Formula	Symmetry	System	Theory	Remark	Result
wurtzite ZnO	P63mc	Ag on Zn's site next to S on O's site, in its lowest form at each charge	HSE	its two charges lie on unlike sites or axes; not checked against measurements	(+3/0) charge transition level above the VBM at -1.5% hydrostatic volume change 0.721 eV; (+3/0) charge transition level above the VBM at +1.5% hydrostatic volume change 0.825 eV; Fermi level above E_V at which the stable charge state changes between +3 and 0, with -2% biaxial strain in the (001) plane 0.707 eV; Fermi level above E_V at which the stable charge state changes between +3 and 0, with +2% biaxial strain in the (001) plane 0.865 eV; (+3/0) charge transition level above the VBM at -1% strain under uniaxial stress along [100], most favorable defect orientation 0.752 eV; (+3/0) charge transition level above the VBM at +1% strain under uniaxial stress along [100], most favorable defect orientation 0.775 eV
cubic indium oxide	-	nitrogen-molybdenum pair (N_O–Mo_In), in its lowest form at each charge	HSE	the supercell may bias an open shell's anisotropy; its two charges lie on unlike sites or axes; not checked against measurements	(+2/+1) charge transition level above the VBM at -1.5% hydrostatic volume change 2.215 eV; (+2/+1) charge transition level above the VBM at +1.5% hydrostatic volume change 2.289 eV; ε(+2/+1) − E_VBM at -2% (001) biaxial strain, lowest-energy orientation 2.170 eV; ε(+2/+1) − E_VBM at +2% (001) biaxial strain, lowest-energy orientation 2.283 eV; (+2/+1) charge transition level above the VBM at -1% strain under uniaxial stress along [110], most favorable defect orientation 2.250 eV; (+2/+1) charge transition level above the VBM at +1% strain under uniaxial stress along [110], most favorable defect orientation 2.279 eV
ferroelectric orthorhombic hafnium oxide	-	yttrium-magnesium pair (Y_Hf–Mg_Hf), in its lowest form at each charge	HSE	the supercell may bias an open shell's anisotropy; not checked against measurements	(0/-1) charge transition level above the VBM at -1.5% hydrostatic volume change 0.932 eV; (0/-1) charge transition level above the VBM at +1.5% hydrostatic volume change 0.942 eV; Fermi level above E_V at which the stable charge state changes between 0 and -1, with -2% biaxial strain in the (001) plane 0.925 eV; Fermi level above E_V at which the stable charge state changes between 0 and -1, with +2% biaxial strain in the (001) plane 0.923 eV; ε(0/-1) − E_VBM under [100] uniaxial stress at -1% strain 0.951 eV; ε(0/-1) − E_VBM under [100] uniaxial stress at +1% strain 0.924 eV
rock-salt magnesium oxide	-	sodium-nitrogen pair (Na_Mg–N_O), in its lowest form at each charge	HSE	the supercell may bias an open shell's anisotropy; not checked against measurements	(0/-1) charge transition level above the VBM at -1.5% hydrostatic volume change 1.618 eV; (0/-1) charge transition level above the VBM at +1.5% hydrostatic volume change 1.610 eV; ε(0/-1) − E_VBM at -2% (001) biaxial strain, lowest-energy orientation 1.577 eV; ε(0/-1) − E_VBM at +2% (001) biaxial strain, lowest-energy orientation 1.583 eV; (0/-1) charge transition level above the VBM at -1% strain under uniaxial stress along [110], most favorable defect orientation 1.611 eV; (0/-1) charge transition level above the VBM at +1% strain under uniaxial stress along [110], most favorable defect orientation 1.603 eV
c-silicon	-	platinum-carbon pair (Pt_Si–C_Si), in its lowest form at each charge	HSE	-	(0/-1) charge transition level above the VBM at -1.5% hydrostatic volume change 0.952 eV; (0/-1) charge transition level above the VBM at +1.5% hydrostatic volume change 0.947 eV; ε(0/-1) − E_VBM at -2% (001) biaxial strain, lowest-energy orientation 0.762 eV; ε(0/-1) − E_VBM at +2% (001) biaxial strain, lowest-energy orientation 0.679 eV; (0/-1) charge transition level above the VBM at -1% strain under uniaxial stress along [110], most favorable defect orientation 0.845 eV; (0/-1) charge transition level above the VBM at +1% strain under uniaxial stress along [110], most favorable defect orientation 0.920 eV
4H-silicon carbide	-	aluminum-aluminum pair (Al_Si–Al_Si), in its lowest form at each charge	HSE	the pair may not be bound; its two charges lie on unlike sites or axes; not checked against measurements	(-1/-2) charge transition level above the VBM at -1.5% hydrostatic volume change 0.893 eV; (-1/-2) charge transition level above the VBM at +1.5% hydrostatic volume change 0.874 eV; Fermi level above E_V at which the stable charge state changes between -1 and -2, with -2% biaxial strain in the (001) plane 0.940 eV; Fermi level above E_V at which the stable charge state changes between -1 and -2, with +2% biaxial strain in the (001) plane 0.677 eV; (-1/-2) charge transition level above the VBM at -1% strain under uniaxial stress along [100], most favorable defect orientation 0.911 eV; (-1/-2) charge transition level above the VBM at +1% strain under uniaxial stress along [100], most favorable defect orientation 0.858 eV
beta-Ga2O3	C2/m	Li on Ga's site next to Sn on Ga's site, in its lowest form at each charge	HSE	the supercell may bias an open shell's anisotropy; its two charges lie on unlike sites or axes; not checked against measurements	(+1/0) charge transition level above the VBM at -1.5% hydrostatic volume change 1.004 eV; (+1/0) charge transition level above the VBM at +1.5% hydrostatic volume change 1.012 eV; Fermi level above E_V at which the stable charge state changes between +1 and 0, with -2% biaxial strain in the (001) plane 0.924 eV; Fermi level above E_V at which the stable charge state changes between +1 and 0, with +2% biaxial strain in the (001) plane 1.043 eV; ε(+1/0) − E_VBM under [100] uniaxial stress at -1% strain 0.958 eV; ε(+1/0) − E_VBM under [100] uniaxial stress at +1% strain 1.062 eV
wurtzite AlN	P63mc	Be on Al's site next to Ge on Al's site, in its lowest form at each charge	HSE	the pair may not be bound; its two charges lie on unlike sites or axes; not checked against measurements	(0/-2) charge transition level above the VBM at -1.5% hydrostatic volume change 5.329 eV; (0/-2) charge transition level above the VBM at +1.5% hydrostatic volume change 5.142 eV; Fermi level above E_V at which the stable charge state changes between 0 and -2, with -2% biaxial strain in the (001) plane 5.455 eV; Fermi level above E_V at which the stable charge state changes between 0 and -2, with +2% biaxial strain in the (001) plane 4.972 eV; (0/-2) charge transition level above the VBM at -1% strain under uniaxial stress along [100], most favorable defect orientation 5.282 eV; (0/-2) charge transition level above the VBM at +1% strain under uniaxial stress along [100], most favorable defect orientation 5.188 eV